Task: estimate the r2SCAN+rVV10 result for Mg4 S1 Se3 (space group R3m, #160).
Answer: static dielectric constant ε0 6

Q: What does HSE06 give for Na3Ti2Si2O8(PO4) (space group Cc)?
A: The total magnetic moment per atom is 0.0 μB per atom.

Task: estimate the r²SCAN result for Mg2 O3 V1 (space group P-3m1, #164).
Answer: maximum local magnetic moment 2.09 Bohr magnetons, saturation magnetic polarisation Js 0.00 T and E(lowest non-FM order) − E(FM) -357 meV per magnetic atom

Task: estimate the r²SCAN result for La1 N6 Ti4 (space group Cmcm, #63).
Answer: total magnetic moment per atom 0.0 μB per atom

Q: What does r²SCAN give for O2 Zr1 (space group Pca21, #29)?
A: The phonon thermal conductivity κph in the direction where it is highest, from the Boltzmann equation with r2SCAN at 600 K is 5.03 W/m·K.

Task: estimate the HSE06 result for ZnAlSbTe (space group R3m).
Answer: computed band gap 2.0 eV

Q: What does r²SCAN give for a (10-12)-oriented surface of Ga3 Mg1 Sc5 (space group P63/mcm, #193)?
A: The E_surf is 1.4 J/m².

Task: estimate the r2SCAN, with independent particles result for Au1 Pr1 Sn1 (space group P63mc, #186).
Answer: optical constant k of the film at 193 nm 1.99, thin-film refractive index (n) at λ = 193 nm 1.19 and layer thickness d (OD = 3, λ = 193 nm) 56 nm

Q: What does r2SCAN, static, by perturbation theory give for Ag1 Al3 Sb2 Te2 (space group P-4m2, #115)?
A: The max. static d_eff (all polarizations parallel) is 54.23 pm/V and the powder-averaged static SHG coefficient is 39.69 pm/V.

Q: What does GGA-PBEsol give for Al2 Ga1 Ni2 (space group P-3m1, #164)?
A: The compression modulus is 145 GPa.

Task: estimate the r²SCAN result for Ho4GeSi3 (space group Pmm2).
Answer: cell volume per atom 21 Å³/atom

Q: What does r2SCAN+rVV10 give for As7 Ge4 In1 Rb2 (space group Cm, #8)?
A: The compression modulus is 23 GPa.